compound; space group; case; method; remark; result; observed
SrSc₂Si₂; P4mm; -; PBE; -; reciprocal of the direction-averaged inverse hole effective mass 0.836 m₀; -
LiBiO₂; P6̄m2; -; LDA; -; reciprocal of the direction-averaged inverse hole effective mass 0.228 m₀; -
YLaSi₂O₇; C2; -; r2SCAN; doubtful; reciprocal of the direction-averaged inverse hole effective mass 2.418 m₀; -
cubic BaTiO₃; Pm3̄m; +2% biaxial strain in the (111) plane, other dimensions held; PBE; -; "reciprocal of the direction-averaged inverse hole effective mass 1.214 m₀; elastic strain energy 11.84 meV/atom; average in-plane stress (tensile positive) 7.348 GPa"; -
RuSbS; P2₁/c; -; PBEsol; -; reciprocal of the direction-averaged inverse hole effective mass 0.592 m₀; -
anatase TiO2; I41/amd; -; r2SCAN; -; reciprocal of the direction-averaged inverse hole effective mass 1.468 m₀; hole mass 0.8 m_e (anatase)
ScInAlN3; P3m1; -; PBE; -; reciprocal of the direction-averaged inverse hole effective mass 0.709 m₀; -
Ga3AlO6; Cm; -2% uniaxial strain along [010]; PBEsol; -; "reciprocal of the direction-averaged inverse hole effective mass 3.008 m₀; elastic strain energy 3.872 meV/atom; σ_uniaxial (tensile > 0) -6.062 GPa"; -
SnSi2O6; C2; -; PBEsol; doubtful; reciprocal of the direction-averaged inverse hole effective mass 3.089 m₀; -
ScGaO₃; R3c; on the lattice of ScAlO3; vdW-DF-C09; -; reciprocal of the direction-averaged inverse hole effective mass 1.880 m₀; -
Ga₃AlB₂N₆; Amm2; at 0.5 GPa; vdW-DF-cx; doubtful; reciprocal of the direction-averaged inverse hole effective mass 0.612 m₀; -
ScInGa₂O₆; R3; +1.6% biaxial strain in the (0001) plane; PBEsol; doubtful; reciprocal of the direction-averaged inverse hole effective mass 2.281 m₀; -
NaNbO₃; R3c; +1.5% uniaxial strain along [0001]; optB86b-vdW; doubtful; reciprocal of the direction-averaged inverse hole effective mass 2.763 m₀; -
InAl₅N₆; Cm; +2.4% biaxial strain in the (100) plane; vdW-DF-cx; doubtful; reciprocal of the direction-averaged inverse hole effective mass 0.784 m₀; -
BiNbO₄; Cmmm; -; r2SCAN; -; reciprocal of the direction-averaged inverse hole effective mass 0.375 m₀; -
ordered CdS₀.₅Se₀.₅; R3m; -; r2SCAN; -; reciprocal of the direction-averaged inverse hole effective mass 0.312 m₀; -
cubic Li₃Bi; Fm3̄m; -1.2% biaxial strain in the (001) plane; PBE; -; "reciprocal of the direction-averaged inverse hole effective mass 0.215 m₀; elastic strain energy 0.620 meV/atom; average in-plane stress (tensile positive) -0.431 GPa"; -
SiGe; Cm; -1.2% uniaxial strain along [010]; PBEsol; doubtful: the gap is so narrow that the bands may be inverted; reciprocal of the direction-averaged inverse hole effective mass 0.146 m₀; -
Ge₂SbScTe₅; P3m1; +2% uniaxial strain along [1-100], other dimensions held; rev-vdW-DF2; -; "reciprocal of the direction-averaged inverse hole effective mass 0.163 m₀; elastic strain energy 2.515 meV/atom; σ_uniaxial (tensile > 0) 1.259 GPa"; -
MoTe2; -; sheet, +1.6% uniaxial strain in its plane, at right angles to a shortest lattice vector; PBE; -; "reciprocal of the direction-averaged inverse hole effective mass 0.660 m₀; elastic strain energy 2.032 meV/atom; uniaxial stress (tension positive) 1.198 N/m"; -
Zn₄S₂SeTe; R3m; -; PBEsol; -; reciprocal of the direction-averaged inverse hole effective mass 0.240 m₀; -
LiAlTe₂; R3m; -; LAK; -; reciprocal of the direction-averaged inverse hole effective mass 0.604 m₀; -
Ba₃Zr₂SnO₉; Cmmm; at 10 GPa; LDA; doubtful; reciprocal of the direction-averaged inverse hole effective mass 1.082 m₀; -
ordered Ge₀.₂₅Si₀.₇₅O₂; P3; at 1.5 GPa; PBEsol; -; reciprocal of the direction-averaged inverse hole effective mass 1.918 m₀; -